Within RPBE//rev-vdW-DF2, cyclo[CCCH₂CH₂CCCH₂CH₂]* → cyclo[CCCH₂CH₂CCCH₂CH]* + H* on Ir(211) (remark: not checked against measurements) is found to have a reaction energy (each species adsorbed separately) of -0.39 eV.